Fe-Rh-Pt compound Fe4RhPt (space group F-43m, No. 216)
functional: DFT-r2SCAN
magnetisation: 1.87 T
spin polarisation at Fermi level: -52 %

Cs2Cr(SO4)2·6H2O (space group P2_1/c, No. 14)
functional: r²SCAN+U
electrons per atom (filled shells, Cs 5p): 6.0
band centre from the valence band top (filled shells, Cs 5p): -8.77 eV
electrons per atom (filled shells, Cr 3d): 4.4
band centre from the valence band top (filled shells, Cr 3d): -1.79 eV
electrons per atom (filled shells, H 1s): 0.3
band centre from the valence band top (filled shells, H 1s): -9.89 eV

RbSnIO6 (space group P6_322, No. 182)
functional: DFT-r2SCAN
electron density of states mass: 0.62 m_e
effective density of conduction states at 300 K: 1.2e+19 per cm³
distance to the next conduction band: 0.22 eV
hole mass: 7.7 m_e
hole density of states mass: 8.5 m_e
effective density of valence states at 300 K: 6.2e+20 per cm³

Ca2AlRhO5 (calcium aluminum rhodium oxide) (space group Cmc2_1, No. 36)
functional: r²SCAN shifted to the HSE06 gap
refractive index at 589 nm (along a): 2.24
refractive index at 589 nm (along b): 2.10
refractive index at 589 nm (along c): 2.04